First-principles data

Compound	Symmetry	Case	Functional	Remark	Result
K7NbAs4	Pmn21, orthorhombic	Ca_K (3-fold site), 1 out of 14	HSE	-	substitution energy -0.20 eV
BaMg6Sn2	P4/mmm	neutral Ba vacancy, 36-atom cell	HSE	doubtful	density of states within about 0.4 eV of the Fermi level 0.320 states/eV per atom
Y2Fe3Al	P63/mmc, hexagonal	-	GGA-PBEsol	-	volume 15.9 Å³ per atom
MoN	P63/mmc	Sr substituting for Mo (site 1 of 2), 1 in 16	GGA-PBEsol	-	density of states within about 0.4 eV of the Fermi level 0.389 states/eV per atom
Ni2AlO4	I41/amd, tetragonal	-	HSE	-	density of states within about 0.4 eV of the Fermi level 0.237 states/eV per atom; spin polarisation near the Fermi level 100 %; largest spin moment on one atom 1.493 μB
Zr3InC	Pm-3m, cubic	Nb_Zr, 16.7% Nb substitution	r²SCAN	-	density of states within about 0.4 eV of the Fermi level 0.565 states/eV per atom
ordered InTe0.5Se0.5	Cm, monoclinic	freestanding sheet, 4L	HSE06+D3	-	electron effective mass 0.26 electron masses
ScNiSn	F-43m, cubic	-	PET-OMat-S (machine-learned potential)	-	shear modulus (Hill average) 26.58 GPa; Young's modulus (Hill average) 72.87 GPa; elastic constant C11 153.1 GPa; elastic constant C12 64.61 GPa; elastic constant C44 18.65 GPa; Poisson's ratio (Hill average) 0.371
vanadium(IV) oxide (VO2)	I4/m, tetragonal	(100) face, 10.0 Å thick film	HSE03	-	largest spin moment on one atom 0.910 μB
Hf2Pt9Ga	P4/mmm	neutral Pt-on-Hf antisite, 24-atom cell, from the pure elements	PET-OMat-S (machine-learned potential)	-	formation energy 4.68 eV
HfZrCSb	P-3m1, trigonal	C_i^{0}, 32-atom simulation cell, with respect to the elemental phases	vdW-DF-cx	doubtful: it includes the strain energy of another functional's geometry	formation energy 2.15 eV
Sr2MgS3	P-3m1, trigonal	-	HSE	-	calculated widest gap near the Fermi level 3.467 eV; calculated gap between filled and empty levels 3.467 eV